| Crystal | Space group | Case | Functional | Result |
|---|---|---|---|---|
| Ru6Rh7Co | P3m1 | +2% biaxial strain in the (0001) plane | GGA-PBE | net magnetic moment 0.12 μB/atom |
| Si2 V1 W1 | Pmc2$_1$ | - | SevenNet-0 (machine-learned potential) | formation energy -0.37 eV/atom |
| O5 Sn1 W1 | Pmn2$_1$ | under uniaxial strain of -3.6% in the [001] direction | GGA-PBE | calculated band gap 0.61 eV |
| Sb2 Se1 Te2 | - | 2D sheet, +2.25% equibiaxial in-plane strain | LDA | calculated band gap 0.60 eV |
| cubic perovskite YAlO$_3$ | Pm-3m | - | GGA-PBE | hole mass (harmonic mean over directions) 0.743 m_e |
| Ag2 Ge1 Mg1 S4 | Ama2 | - | GGA-PBEsol | mean electron effective mass 0.16 m_e |
| ordered Sb$_2$Se$_{1.5}$Te$_{1.5}$ | C2/m | - | PBE+D3(BJ) | lattice constant a 19.88 Å; lattice constant b 4.155 Å; lattice constant c 7.131 Å; density 6.274 g/cm³; mean distance to the nearest neighbour 2.880 Å; β of the conventional cell 95.95 ° |
| ordered Na$_{0.4}$Li$_{0.6}$F | I4/mmm | biaxially strained by -1.5% in the (001) plane | GGA-PBE | calculated band gap 6.93 eV |